Calculated properties

Ca3MnO4 in C2/m, temperature: 300, mass of: Mn, mass: 40.1 by Boltzmann equation in the hybrid HSE06, with Mn's mass set to 40.1 (remark: without scattering by spins) => b-axis lattice thermal conductivity κ_lat at 300 K with mass substitution on one element (HSE06, phonon BTE) 5.78 W m⁻¹ K⁻¹, c-axis κ_L at 300 K (HSE06, phonon BTE, one element's mass modified) 4.42 W m⁻¹ K⁻¹